- Ru(0001), with a quarter layer of O in hcp hollows (2×2), after adsorbing 11.9 Cl per nm², 1.01 nm² cell: r2SCAN+rVV10 (remark: a rebuilt layer, which a real surface needn't reach; from a provisional projection) mean ICOHP of the intact back bonds to O, Ru before the modification (lifted surface Ru bonded to 5 Cl of the added atoms) -1.94 eV, mean ICOHP of the intact back bonds to O, Ru after the modification (lifted surface Ru bonded to 5 Cl of the added atoms) -1.27 eV